DFT results

* antimony cluster (n = 2) on a bare TiN(111) substrate with an titanium-terminated surface, putative global minimum, unreacted with the surface: DFT-PBEsol (remark: the same calculation in r2SCAN+rVV10 missed its lab check; the slab's magnetism may be an artefact) binding energy per atom against isolated adatoms (positive if bound) 0.03 eV, energy to detach one atom as an isolated adatom 0.07 eV, binding energy per atom against free atoms (positive if bound) 5.07 eV
* 5 In atoms clustered on an α-cristobalite SiO₂(101) surface having 4.9 single surface hydroxyls (one OH per Si) per nm², putative global minimum, unreacted with the surface: DFT-PBEsol (remark: the same calculation in r2SCAN+rVV10 missed its lab check) binding energy per atom against isolated adatoms (positive if bound) 1.04 eV, binding energy per atom against free atoms (positive if bound) 1.64 eV, energy to split into adsorbed clusters of 3 and 2 atoms 2.40 eV
* Sn_6/Si(100)-p(2×2), clean, asymmetric dimers, putative global minimum, unreacted with the surface: HSE06+D3(BJ)//r2SCAN+rVV10 (remark: the same calculation in r2SCAN+rVV10 missed its lab check; may include a change of the surface itself; a larger cell may hold a lower, longer shape; the program warned about an electronic state; the flat form isn't level) binding energy per atom against isolated adatoms (positive if bound) 0.34 eV
* Co_4 cluster on the clean Ta-terminated θ-TaN(0001) surface, putative global minimum, unreacted with the surface: DFT-PBEsol (remark: the same calculation in r2SCAN+rVV10 missed its lab check; its magnetic state differs between methods) binding energy per atom against isolated adatoms (positive if bound) 0.00 eV, energy to detach one atom as an isolated adatom 0.00 eV, energy per atom relative to the bulk metal 0.15 eV, binding energy per atom against free atoms (positive if bound) 5.67 eV, energy to split into adsorbed clusters of 2 and 2 atoms 0.14 eV
* a 4-atom Ir cluster on Ru(0001), lowest form found, unreacted with the surface: RPBE (remark: the same calculation in r2SCAN+rVV10 missed its lab check; a larger cell may hold a lower, longer shape) binding energy per atom against isolated adatoms (positive if bound) 0.35 eV, energy to detach one atom as an isolated adatom 0.51 eV, energy per atom relative to the bulk metal 0.75 eV, binding energy per atom against free atoms (positive if bound) 5.77 eV, energy to split into adsorbed clusters of 2 and 2 atoms 0.77 eV